1. amorphous In-Ga oxide (In:Ga = 2:1), In atom (bonded to 7 O at 2.10 to 2.43 Å), defect-free, quenched sample 4: r²SCAN with semicore states (remark: such values missed their lab check, which had only other elements; a learned potential made the glass; the sign means little, as η is near 1) C_Q (e²qQ/h) of ¹¹⁵In 227 MHz
2. TS1 for H$_{3}$O⁺ acid hydrolysis of the Si-N bond in SiF$_{3}$-NHBH$_{2}$, a SiBN cluster model, in water, 3 further explicit waters, etchant at 1 mol/L, associative path; at this point: Si-O forms: B3LYP-D4/C-PCM Si–N distance to the leaving group 1.711 Å, magnitude of the imaginary frequency ν‡ 127 cm^-1, forming Si–O bond distance 2.247 Å, forming bond–leaving group bond angle 83 °
3. MgZnO2 (Pmc21) with Sb on 6.25% of the Mg sites (1.3×10²¹ cm⁻³), ordered alloy, periodic array of neutral dopants, at the undoped r2SCAN lattice, site symmetry m, no spin-orbit coupling: TASK on r²SCAN geometries (remark: the same calculation in HSE06 missed its lab check; another form is close in energy, and other methods may prefer it; the Fermi level is uncertain) Fermi level relative to the valence band maximum 4.533 eV, doping-induced increase in optical bandgap 0.766 eV
4. cubic Y$_{2}$O$_{3}$, Ge$_{Y}$–Ge$_{Y}$ center, charge -1, spin 1/2, on the Y site with 6 O at a mean 2.28 Å and the Y site with 6 O at a mean 2.28 Å, about C1 symmetry, nucleus: O with 1 Ge at 1.84 Å and 3 Y at 2.35 to 2.44 Å, 1.84 Å from the atom with the most spin: DD-PBE0 on HSE06 geometries (remark: this charge is never the stable one) ¹⁷O hyperfine coupling (A$_{xx}$ + A$_{yy}$ + A$_{zz}$)/3 -56.8 MHz, anisotropic ¹⁷O hyperfine coupling constant b (A∥ = a + 2b) -14.0 MHz, ¹⁷O NQCC -4.45 MHz, Voronoi spin population of the atom 0.084 electrons